Calculated properties

With HSE06, we obtain for a H<sub>i</sub>-Sn<sub>Ga</sub> pair in α-gallium(III) nitride a net spin moment (charge +2) of 0 μB and a net spin moment (charge 0) of 0 μB.
Calculations on the V<sub>Tb</sub> defect in Tb<sub>3</sub>ONSe<sub>2</sub> [C2/m] (Wyckoff 4i, at 0.19 0 0.68 in direct coordinates) with HSE06 (remark: 4f levels left out) yield a transition level above valence band (+3/+1) of 0.44 eV, a transition level below conduction band (+3/+1) of 2.50 eV, a transition level above valence band (-2/-3) of 1.44 eV and a transition level below conduction band (-2/-3) of 1.49 eV.
Calculations on a substitutionally disordered alloy of BaSi<sub>0.625</sub>Ge<sub>0.375</sub>O<sub>3</sub> [P2<sub>1</sub>2<sub>1</sub>2<sub>1</sub>] with HSE06 yield a theoretical band gap with spin-orbit coupling of 5.87 eV, a theoretical least direct gap of 6.04 eV and a theoretical gap bowing of 0.80 eV.
Calculations on the Tb<sub>Cd</sub> defect in Cu<sub>4</sub>CdZnSn<sub>2</sub>S<sub>8</sub> [P-42m] with r²SCAN with HSE06 band edges (remark: 4f levels left out) yield a transition level above valence band (+1/0) of 1.12 eV and a transition level below conduction band (+1/0) of 0.01 eV.
Calculations on the Te<sub>Se</sub> defect in AgAlTeSe [I2<sub>1</sub>2<sub>1</sub>2<sub>1</sub>] (at the allowed chemical potentials that minimize its formation energy) with r²SCAN+rVV10 with HSE06 band edges yield a formation energy with Fermi level in mid gap of -0.05 eV.
Calculations on the Zr<sub>La</sub> defect in CaFe2O4-type BaLa<sub>2</sub>O<sub>4</sub> (multiplicity 4, Wyckoff letter c, fractional position 0.07, 0.25, 0.89) with DD-RSH-CAM yield a transition level above valence band (+1/0) of 5.70 eV and a transition level below conduction band (+1/0) of 0.01 eV.
Calculations on the (111) LaIrSi surface [P2<sub>1</sub>3] (outermost layer 3 La, subsurface 3 Ir and, on the other side, outermost layer 3 Si, subsurface Ir) with r2SCAN yield a mean surface energy of 1.54 J/m² and a mean tensile surface stress averaged over directions of 0.6 N/m.
With r²SCAN+rVV10 with HSE06 band edges, we obtain for the Cd<sub>B</sub> defect in hexagonal boron nitride (remark: further charges may be stable) a unpaired electrons (charge +1) of 2, a unpaired electrons (charge 0) of 1 and a unpaired electrons (charge -1) of 0.00.
Calculations on the (100) face of vanadium(III) fluoride (VF<sub>3</sub>) [C2/c] (outermost layer half a layer of F, subsurface F and V) with r²SCAN+U yield a surface energy of 0.7 J/m².
With r²SCAN with HSE06 band edges, we obtain for the O<sub>i</sub> defect in Gd2S3-type yttrium(III) oxide [Pnma] (at the allowed chemical potentials that minimize its formation energy) (remark: further charges may be stable) a formation energy with Fermi level in mid gap of 1.65 eV.
Calculations on the S<sub>F</sub> defect in yttrium trifluoride (YF<sub>3</sub>) [P6<sub>3</sub>/m] with r²SCAN with HSE06 band edges (remark: further charges may be stable) yield a zero phonon line (electron capture at charge 0) of 5.22 eV, a relaxation energy (electron capture at charge 0) of 1.49 eV, a mean phonon energy (electron capture at charge 0) of 44 meV, a lower bound on the Huang Rhys factor (electron capture at charge 0) of 33.9, a classical barrier to nonradiative capture (electron capture at charge 0) of 2.35 eV and an emission peak if radiative (electron capture at charge 0) of 3.73 eV.
Calculations on the (101) melilite Sr<sub>2</sub>CoGe<sub>2</sub>O<sub>7</sub> surface (outermost layer O (out of GeO), subsurface Sr, O, O, Ge (out of GeO) and O) with r²SCAN+U yield a tensile surface stress averaged over directions of 0.2 N/m.
In the lab, GaF3 (R-3c) shows a cohesive energy of 4.35 eV per atom (heats of formation) and a density of 4.47 g/cm³ (rhombohedral). Calculations on rhombohedral gallium trifluoride with r2SCAN yield an energy above hull of 0.0 meV/atom, a cohesive energy of 4.27 eV/atom and a density of 4.57 g/cm³.
With r2SCAN, we obtain for the (010) face of Lu<sub>2</sub>O<sub>2</sub>(O<sub>2</sub>) [C2/m] (outermost layer LuO<sub>2</sub>, subsurface LuO<sub>2</sub>) an outer atoms move out from slab middle (O) of -0.02 Å and an outer atoms move out from slab middle (Lu) of -0.15 Å.
Calculations on a substitutionally disordered alloy of ZnSn<sub>0.75</sub>Ge<sub>0.25</sub>As<sub>2</sub> [I-42d] with r²SCAN+rVV10 yield a formation energy of -0.2 eV per atom.
With HSE06, we obtain for the (20-1) surface of Ca2WO5 [C2] (ending in Ca over O, from the bulk band edges) an electron affinity of 1.2 eV.
Calculations on the V<sub>Ge</sub> defect in Ca<sub>3</sub>Ge<sub>2</sub>As<sub>4</sub> [P2<sub>1</sub>/c] (Wyckoff position 4e at (0.21, 0.63, 0.03)) with r²SCAN with HSE06 band edges (remark: further charges may be stable) yield a transition level above valence band (+2/0) of 0.38 eV, a transition level below conduction band (+2/0) of 0.84 eV, a transition level above valence band (0/-3) of 0.88 eV, a transition level below conduction band (0/-3) of 0.34 eV, a transition level above valence band (-3/-4) of 1.08 eV and a transition level below conduction band (-3/-4) of 0.14 eV.
Calculations on the Co<sub>Ca</sub> defect in calcium selenate (CaSeO<sub>4</sub>) [I4<sub>1</sub>/a] with r²SCAN with HSE06 band edges (remark: further charges may be stable) yield an emission width at 300 K (hole capture at charge -2) of 0.75 eV.
With r²SCAN+rVV10 with HSE06 band edges, we obtain for the N<sub>S</sub> defect in BaZnSnS<sub>4</sub> [Fdd2] (16b site (0.03, 0.38, 0.63), under growth conditions most favorable to the defect) a formation energy with Fermi level in mid gap of 3.12 eV.
Calculations on the Mo<sub>As</sub> defect in cesium tetrathioarsenate (Cs<sub>3</sub>AsS<sub>4</sub>) [Pnma] with r²SCAN+rVV10 with HSE06 band edges yield a transition level above valence band (+1/0) of 1.95 eV, a transition level below conduction band (+1/0) of 1.52 eV, a transition level above valence band (0/-1) of 2.96 eV and a transition level below conduction band (0/-1) of 0.51 eV.
With r2SCAN, we obtain for the (010) surface of MgZn2O3 [Cc] (ending in MgZnO2 over MgZnO2, from the bulk band edges) an electron affinity of 3.8 eV.
With r2SCAN, we obtain for the (011) surface of MoPt2-type VPt2 [Immm] (ending in Pt over V) a moment within spheres of topmost atoms (V) of 1.44 μB.
With r2SCAN, we obtain for the (110) Nb<sub>5</sub>Ga surface [Cmmm] (outermost layer Nb, subsurface Nb and Nb) a work function of 4.0 eV.
Calculations on the neutral V<sub>Ga</sub> defect in α-quartz-type gallium orthoarsenate (Ga-rich limit) with r2SCAN yield a unrelaxed formation energy of 11.21 eV and a change of net moment of 1 μB.
With r²SCAN with HSE06 band edges, we obtain for the V<sub>Sc</sub> defect in ScAlCO [P6<sub>3</sub>mc] (remark: further charges may be stable) a zero phonon line (electron capture at charge +3) of 1.25 eV, a relaxation energy (electron capture at charge +3) of 0.64 eV, a mean phonon energy (electron capture at charge +3) of 46 meV, a lower bound on the Huang Rhys factor (electron capture at charge +3) of 13.9, a classical barrier to nonradiative capture (electron capture at charge +3) of 0.15 eV and an emission peak if radiative (electron capture at charge +3) of 0.61 eV.
With r2SCAN, we obtain for the (201) surface of Sc4S3 [Cmmm] (ending in Sc4S3 over Sc4S3) a tensile surface stress averaged over directions of 1.6 N/m.
With r²SCAN with HSE06 band edges, we obtain for the H<sub>i</sub> defect in Cd(HF)(AsF<sub>6</sub>)<sub>2</sub> [P2<sub>1</sub>/c] (at the allowed chemical potentials that minimize its formation energy) a formation energy with Fermi level in mid gap of -0.11 eV.
With r²SCAN with HSE06 band edges, we obtain for a vanadium dopant on a Ge site in strontium orthogermanate (Sr<sub>2</sub>GeO<sub>4</sub>) [P2<sub>1</sub>/c] an emission width at 300 K (hole capture at charge 0) of 0.77 eV.
Calculations on the (10-10) Y<sub>3</sub>Rh<sub>2</sub>AgIn<sub>3</sub> surface [P-62m] (outermost layer YAgIn, subsurface In and, on the other side, outermost layer In, subsurface Rh) with r2SCAN yield a mean surface energy of 1.20 J/m² and a mean tensile surface stress averaged over directions of 0.9 N/m.
Calculations on the N<sub>O</sub> defect in lanthanum oxysulfate (La<sub>2</sub>O<sub>2</sub>(SO<sub>4</sub>)) [C2/c] (Wyckoff site 8f, x = 0.09, y = 0.37, z = 0.79, optimal growth conditions for forming this defect) with r²SCAN with HSE06 band edges yield a formation energy with Fermi level in mid gap of 1.94 eV.
With DD-RSH-CAM, we obtain for the V<sub>Na</sub> defect in Na<sub>2</sub>BeSiO<sub>4</sub> [P2<sub>1</sub>/c] (Wyckoff position 4e at (0.26, 0.68, 0.14)) (remark: further charges may be stable) a transition level above valence band (0/-1) of 2.76 eV and a transition level below conduction band (0/-1) of 6.52 eV.
With r2SCAN, we obtain for the (100) U<sub>2</sub>RhIn<sub>8</sub> surface [P4/mmm] (outermost layer U<sub>2</sub>RhIn<sub>3</sub>, subsurface 5 In) a work function of 3.7 eV.